{"formula": "intermetallic ScAl₂", "sg": "No. 191", "case": "(112̄0) surface plane, film 13.4 angstroms in thickness", "xc": "r2SCAN", "mean distance to the closest neighbouring atom [Å]": 2.733, "film thickness (nucleus to nucleus) [Å]": 11.47, "shortest nearest-neighbor distance [Å]": 2.581}